crystal	symmetry	system	theory	specific surface energy [J/m2]
bridgmanite (magnesium metasilicate)	Pnma	(001) slab	r²SCAN+U	1.1
AlSiSe	R-3m	(0001) surface	r²SCAN	0.0
Mn2FeB2	Cmmm	(111) surface	r²SCAN	2.5
Sr2H3I	P-3m1	(10-10) surface	r²SCAN	0.5
Co₂BiO₆	P3̄1m	(112̄2) slab	r²SCAN	0.9
HfPt₂Si	Pnma	(211) slab	r²SCAN	1.8
Mg2Pt4Si3	Cmce	(101) surface	r²SCAN	1.2
Ca2AlVO5	Ima2	(211) surface	r²SCAN	1.5
CuNaSe₂	Pnnm	(031) slab	r²SCAN	0.3
Au₂Sc	I4/mmm	(112) slab	r²SCAN	1.4
CoCsF₆	R3̄m	(112̄) slab	r²SCAN	0.1
Fe4AlSi3	R3	(0001) surface	r²SCAN	2.3
BaGeN₂	Cmce	(010) slab	r²SCAN	0.6
ScCrB₂O₆	R3̄	(21̄1̄6) slab	r²SCAN	1.3
ordered Mg₀.₅Zn₀.₅S	P4̄m2	(112) slab	r²SCAN	0.6
Th₃CaN₄	Pm3̄m	(100) slab	r²SCAN	1.1
Ti₂ZrO₆	P1	(11̄3) slab	r²SCAN+U	1.2
Ti₄As₃	I4̄3d	(100) slab	PBEsol	1.5
beta-zinc pyrovanadate	C2/m	(110) slab	r²SCAN	0.5
AlMnB	C2/m	(111) slab	r²SCAN	1.7
barium pernitride (BaN₂)	C2/c	(111) slab	PBEsol	0.4
SnLa₃Si	Cmmm	(221) slab	r²SCAN	0.9
rubidium lithium molybdate (RbLiMoO₄)	Cc	(111̄) slab	r²SCAN	0.3
InRhAu₂	P4/mmm	(111) slab	r²SCAN	1.1